{"formula": "NiNb2O6", "sg": "P321, trigonal", "xc": "HSE06", "theoretical energy band gap [eV]": 3.84, "lab value": "NiNb2O6 (columbite-type orthorhombic, Pbcn): band gap 2.2 eV"}